Task: estimate the Tersoff (force field) result for rhombohedral GeSi3 in R3m, No. 160.
Answer: atomic volume 21 Å3/atom

Task: estimate the TPSS result for rhombohedral TaVC2 in R-3m, No. 166 (+2.25% axial strain in the [0001] direction).
Answer: electronic DOS in a window of about ±0.2 eV centered on the Fermi energy 0.415 states/eV per atom, mean carrier speed at the Fermi energy 4.899 10⁵ m/s, total energy per atom referenced to zero strain 7.176 meV per atom and uniaxial normal stress (compression negative) 10.51 GPa

Task: estimate the AM05 result for trigonal Zn2SSe in P3m1, No. 156 (biaxially strained by +1% in the (0001) plane).
Answer: directionally averaged hole effective mass (harmonic mean) 0.364 m₀

Q: What does rev-vdW-DF2 give for AlBP2 in C2/m (+2% uniaxial strain along [010])?
A: The atomic volume is 15 Å3/atom.

Q: What does PBE give for Sm2Co5B2C2 in Pbam?
A: The atomic volume is 11 Å3/atom.

Q: What does PBE+D3(BJ) give for tetragonal MgSnO2 in P4mm, No. 99?
A: The atomic volume is 17 Å3/atom.

Q: What does PBE give for a 2D slab of ZrSeTe?
A: The mean nearest-neighbour distance is 2.762 Å, the height difference Δz between the highest and lowest atoms is 3.661 Å, the cell parameter a is 3.889 Å, the unit-cell edge length b is 6.741 Å and the average distance from the Zr site to its 8 nearest neighbors is 3.055 Å.

Q: What does RPBE give for tetragonal SnGaAu in I4mm, No. 107?
A: The electronic DOS in a window of about ±0.2 eV centered on the Fermi energy is 0.424 states/eV per atom and the mean carrier speed at the Fermi energy is 10.84 10⁵ m/s.

Q: What does PET-MAD-S 1.6 (machine-learned potential) give for orthorhombic V2Ti3ZrN6 in Pmm2, No. 25 ((001) in-plane biaxial strain of +1.6%, no out-of-plane cell relaxation)?
A: The total energy per atom referenced to zero strain is 9.022 meV per atom and the average in-plane stress (σ_xx + σ_yy)/2 (tensile > 0) is 9.008 GPa.

Q: What does PBE+D3(BJ) give for rhombohedral AlLiTe2 in R3m, No. 160?
A: The conduction-band effective mass is 0.13 m₀.

Task: estimate the PBE result for orthorhombic Pt2GeSi in Pmc2_1, No. 26.
Answer: cell parameter a 3.690 Å, unit-cell edge length b 6.102 Å, c-axis length 5.741 Å, density 12.61 g/cm³, mean nearest-neighbour distance 2.449 Å and shortest Si–neighbor distance in the first coordination shell 2.404 Å

Task: estimate the HSE06@PBE result for rhombohedral PbZn2GeO6 in R3, No. 146 (remark: doubtful: the step to a band edge, which was taken from another method's bands, may not hold here).
Answer: calculated direct band gap 1.575 eV